DFT results

Within HSE06+D3, AgH4MoNS4 (space group I-4) is found to have a theoretical Eg (direct) of 2.432 eV.
Experiment gives unstrained SnSe2 (CdI2 type (C6), P-3m1) a smallest direct gap of 1.62 eV (direct transition, optical absorption). Within r2SCAN+rVV10, 1T-stannic selenide (space group P-3m1, No. 164) (+1.5% shear, axes [11-20] and [1-100]) is found to have a theoretical Eg (direct) of 1.477 eV.
Within HSE06+D3(BJ), AlGaSnI6 (space group R3, No. 146) (-0.5% [1-100] uniaxial strain) is found to have a theoretical Eg (direct) of 2.865 eV, an E_strained − E_unstrained of 0.064 meV per atom and a stress along the uniaxial loading direction (positive for tension) of -0.108 GPa.
Within DD-RSH-CAM, GaNbO4 (space group I-4) (+1% uniaxial strain along [110]) is found to have a theoretical Eg (direct) of 9.428 eV.
Experiment gives unstrained SrTiO3 (cubic perovskite, Pm-3m) a smallest direct gap of 3.75 eV (Γ-Γ). SrTiO3 (space group R-3) (+3% biaxial strain in the (10-10) plane) was studied in PBEsol, where its theoretical Eg (direct) equals 3.605 eV.
InGaMgO4 (space group R3m, No. 160) was studied in DD-RSH-CAM, where its theoretical Eg (direct) equals 5.225 eV.
Lu2Al2GaN5 (space group R-3m) (-2.4% uniaxial strain along [1-100]) was studied in HSE06, where its theoretical Eg (direct) equals 2.998 eV.
Within DD-RSH-CAM, In2SSe2 (space group Cm) is found to have a theoretical Eg (direct) of 1.535 eV.